At the HSE06 ΔSCF on r2SCAN+rVV10 geometries level, an O atom (in C6H14O3V; bonded to C and V; accepting an H bond from N; one of 2 alike) of the adsorbed product of the step N-H* + VO(OiPr)3 → N-VO(OiPr)2* + iPrOH on β-Si3N4 (0001) with surface densities of 6.0 nm⁻² for NH2 and 6.0 nm⁻² for NH (at a coverage of 0.67/nm²) (remark: not checked against measurements; the product may have lower forms) shows a core-level O 1s binding-energy shift (relative to O bonded to C and V in gaseous VO(OiPr)3) of -1.30 eV. At the r2SCAN ΔSCF level, an O atom (neighbours Ga at 1.83 Å (which has 4 O), In at 2.10 Å (6 O), In at 2.40 Å (5 O); 2.37 Å from the defect) at interstitial H (charge -1; as H on metal; nearest metals In at 1.9 Å, In at 2.0 Å, In at 2.3 Å, Ga at 3.2 Å and In at 3.3 Å) in amorphous ternary oxide containing indium and gallium in a mole ratio of 2 to 1 (remark: not checked against measurements; a learned potential made the glass; usually not the lowest form at this charge; without the cell's charged background, about 0.2 eV higher per unit of positive charge) shows an oxygen 1s core-level binding energy minus its mean value in the film without defects of -0.73 eV. At the PBEsol ΔSCF on r2SCAN+rVV10 geometries level, an O atom (in O2; bonded to O, and to Si of the surface) of reacted O2 (turned into CH3O2 (with CH3 from the slab, on Si)) on a-SiO2 with 2.1 OSiMe3/nm² and 2.1 OH/nm² (at a coverage of 0.69/nm²) (remark: not checked against measurements; one small patch, and a learned potential made the glass; the surface is metastable, as it has a lower form; other products may be lower) shows an O 1s core-level shift with respect to O bound to 2 H atoms in gaseous H2O of -2.24 eV. According to LAK ΔSCF on r2SCAN geometries, an O atom (neighbours Ga at 1.85 Å (which has 4 O), Ga at 1.92 Å (4 O), Ga at 2.06 Å (4 O); 2.32 Å from the defect) at an O vacancy holding one H (charge +1; as H on metal; the missing O was bonded to 3 Ga and 1 Zn; nearest metals Ga at 1.8 Å, Ga at 2.0 Å, Ga at 2.4 Å, Zn at 2.6 Å and Ga at 3.6 Å) in non-crystalline In–Ga–Zn oxide with [In]:[Ga]:[Zn] = 1:4:1 (remark: not checked against measurements; a learned potential made the glass; without the cell's charged background, about 0.2 eV higher per unit of positive charge) has an oxygen 1s core-level binding energy minus its mean value in the film without defects of 0.70 eV. At the HSE06 ΔSCF on r2SCAN geometries level, an O atom (of a hydroxyl; neighbours Zn at 1.94 Å (which has 4 O), Zn at 2.03 Å (4 O), Zn at 2.26 Å (4 O); H at 0.983 Å; 0.98 Å from the defect) at interstitial H (charge +1; as a hydroxyl; nearest metals Zn at 2.2 Å, Zn at 2.4 Å, Zn at 2.4 Å, Zn at 2.7 Å and In at 2.7 Å) in amorphous ternary oxide containing indium and zinc in a mole ratio of 1 to 5 (remark: a learned potential made the glass; includes a lasting rearrangement of the glass; without the cell's charged background, about 0.2 eV higher per unit of positive charge) shows an oxygen 1s core-level binding energy minus its mean value in the film without defects of 1.58 eV. According to PBEsol ΔSCF on r2SCAN geometries, the complex formed by a Si atom occupying an Al lattice site and an Y atom occupying an Al lattice site (Si_Al–Y_Al) in alpha-aluminum(III) oxide (charge +1, atom: O with 1 Si at 1.86 Å, 2 Al at 1.86 to 1.93 Å and 1 Y at 2.34 Å, 1.9 Å from the defect) (remark: such values missed their lab check) has an O 1s core-level binding energy shift from the defect-free crystal of 0.46 eV. At the HSE06 ΔSCF on r2SCAN geometries level, an O atom (neighbours Ga at 1.82 Å (which has 4 O), Ga at 1.85 Å (5 O), In at 2.22 Å (6 O)) in non-crystalline In–Ga–Zn oxide with [In]:[Ga]:[Zn] = 2:3:1 (melt-quench model no. 3, without defects) (remark: not checked against measurements; a learned potential made the glass) shows an oxygen 1s core-level binding energy minus its mean value in the film without defects of -0.26 eV. At the LAK ΔSCF on r2SCAN geometries level, an O atom (of a hydroxyl; neighbours In at 2.23 Å (which has 7 O), In at 2.24 Å (6 O), In at 2.52 Å (5 O); H at 0.967 Å; 0.97 Å from the defect) at interstitial H (charge -1; as a hydroxyl; nearest metals In at 2.5 Å, In at 2.7 Å, In at 2.9 Å, In at 2.9 Å and In at 3.1 Å) in amorphous In2O3 (remark: a learned potential made the glass; the structure isn't a minimum in HSE06; it may ionize in a larger cell; metals trap two of the electrons, and in HSE06 such forms are almost never as stable as charge +1; without the cell's charged background, about 0.2 eV higher per unit of positive charge) shows an oxygen 1s core-level binding energy minus its mean value in the film without defects of 1.16 eV. According to PBEsol ΔSCF on HSE06 geometries, an O atom (bonded to 3 Al at 1.73 to 1.87 Å; 2.4 Å from the defect's centre; 2.0 Å into the amorphous Al2O3 from the interface) at an O vacancy (charge +2; 1.0 Å into the amorphous Al2O3 from the interface) in a stack of a-Al2O3/β-Ga2O3(-201) (remark: atoms' shifts narrowly missed their lab check; one small model of the interface; the glass has partly ordered) has an O 1s core-level shift relative to the same atom in the defect-free structure of 1.32 eV, an initial-state O 1s binding energy shift relative to the same atom in the defect-free structure of 1.22 eV and a contribution of final-state screening to the oxygen 1s XPS shift compared with the same atom without the defect of 0.10 eV. According to LAK ΔSCF on r2SCAN geometries, the O atom (of those within 4 Å) whose 1s level changes most at an O vacancy holding one H (charge -1; with two electrons trapped on metals) in non-crystalline In–Ga–Zn oxide with [In]:[Ga]:[Zn] = 1:3:6 (remark: not checked against measurements; a learned potential made the glass; without the cell's charged background, about 0.2 eV higher per unit of positive charge; some sites may ionize in a larger cell; some sites aren't minima in HSE06; some sites include a lasting rearrangement of the glass; most sites are probably less stable than at charge +1) has an O 1s XPS binding-energy shift from the element's mean in the defect-free film (31-site average) of -0.47 eV, an O 1s core-level shift (CLS) from the mean O 1s BE of the defect-free film, minimum across 31 sites of -1.34 eV, an O 1s BE shift vs. the defect-free film's O mean (highest of 31 sites) of 0.18 eV, a site-averaged oxygen 1s core-electron binding energy shift (ΔCEBE) for the 4 sites bonded to 2 gallium and 1 zinc atoms, relative to the oxygen mean in the defect-free film of 0.03 eV, a site-averaged oxygen 1s core-electron binding energy shift (ΔCEBE) for the 6 sites bonded to 1 gallium and 2 zinc atoms, relative to the oxygen mean in the defect-free film of -0.48 eV and a site-averaged oxygen 1s core-electron binding energy shift (ΔCEBE) for the 3 sites bonded to 1 gallium and 3 zinc atoms, relative to the oxygen mean in the defect-free film of -0.27 eV. At the HSE06 ΔSCF on r2SCAN geometries level, an O atom (neighbours Ga at 1.82 Å (which has 4 O), Ga at 2.00 Å (4 O), In at 2.16 Å (6 O), In at 2.31 Å (6 O); 2.33 Å from the defect) at an O vacancy holding one H (charge +1; as H on metal; the missing O was bonded to 1 In and 2 Ga; nearest metals Ga at 1.9 Å, In at 2.2 Å, Ga at 2.4 Å, Ga at 2.9 Å and Ga at 3.5 Å) in amorphous ternary oxide containing indium and gallium in a mole ratio of 1 to 1 (remark: not checked against measurements; a learned potential made the glass; without the cell's charged background, about 0.2 eV higher per unit of positive charge) shows an oxygen 1s core-level binding energy minus its mean value in the film without defects of 0.74 eV. At the r2SCAN ΔSCF on HSE06 geometries level, an O atom (bonded to 2 Si at 1.63 to 1.64 Å with an angle of 149°; 1.6 Å from the defect's centre; 0.7 Å into the Si from the interface) at a Si dangling bond (backed by two Si and one O) (charge 0; spin moment 1 μB; 1.3 Å into the Si from the interface) in a stack of Si(001) with an overlayer of SiO2 (remark: atoms' shifts narrowly missed their lab check; one small model of the interface; the mean of any spin-split line; includes this model's interface dipole) shows an O 1s binding energy shift relative to the average inside the defect-free amorphous SiO2 of -1.54 eV. At the HSE06 ΔSCF on r2SCAN geometries level, an O atom (neighbours Zn at 1.83 Å (which has 4 O), Ga at 1.83 Å (4 O), Zn at 1.92 Å (4 O); 2.37 Å from the defect) at an O vacancy with one H 2.6 Å away (charge -1; as H on metal; the missing O was bonded to 1 Ga and 3 Zn; the metals nearest to the vacant site are Ga at 1.5 Å, Zn at 1.7 Å, Zn at 1.8 Å, Zn at 3.0 Å and Ga at 3.3 Å) in non-crystalline In–Ga–Zn oxide with [In]:[Ga]:[Zn] = 1:3:2 (remark: not checked against measurements; a learned potential made the glass; metals trap two of the electrons, and in HSE06 such forms are almost never as stable as charge +1; without the cell's charged background, about 0.2 eV higher per unit of positive charge) shows an oxygen 1s core-level binding energy minus its mean value in the film without defects of -0.80 eV. According to HSE06 ΔSCF on r2SCAN geometries, an O atom (neighbours Ga at 1.85 Å (which has 4 O), Zn at 1.90 Å (4 O), Zn at 1.97 Å (4 O); 3.88 Å from the defect) at interstitial H (charge -1; as H on metal; nearest metals Ga at 1.6 Å, Ga at 2.4 Å, Zn at 3.0 Å, Zn at 3.2 Å and Zn at 3.3 Å) in amorphous ternary oxide containing gallium and zinc in a mole ratio of 1 to 2 (remark: not checked against measurements; a learned potential made the glass; usually not the lowest form at this charge; includes a lasting rearrangement of the glass; without the cell's charged background, about 0.2 eV higher per unit of positive charge) has an oxygen 1s core-level binding energy minus its mean value in the film without defects of -0.40 eV. At the HSE06 ΔSCF on r2SCAN geometries level, an O atom (of a hydroxyl; neighbours Ga at 1.92 Å (which has 4 O), Ga at 2.17 Å (5 O); H at 0.974 Å; 0.97 Å from the defect) at interstitial H (charge -1; as a hydroxyl; nearest metals Ga at 2.5 Å, Ga at 2.8 Å, Ga at 2.8 Å, Ga at 2.8 Å and Zn at 3.2 Å) in amorphous ternary oxide containing gallium and zinc in a mole ratio of 5 to 1 (remark: a learned potential made the glass; metals trap two of the electrons; without the cell's charged background, about 0.2 eV higher per unit of positive charge) shows an oxygen 1s core-level binding energy minus its mean value in the film without defects of 0.99 eV. According to HSE06 ΔSCF, an O atom (bonded to 1 O at 1.45 Å and 2 Al at 1.93 to 1.99 Å; 2.8 Å from the defect's centre; 2.2 Å into the amorphous Al2O3 from the interface) at interstitial O (charge 0; 1.4 Å into the amorphous Al2O3 from the interface) in a stack of amorphous Al2O3 film on amorphous InGaZn4O7 (remark: atoms' shifts narrowly missed their lab check; one small model of the interface; includes a wider rearrangement of the stack; atoms move off their sites) has an O 1s core-level shift relative to the same atom in the defect-free structure of 2.57 eV.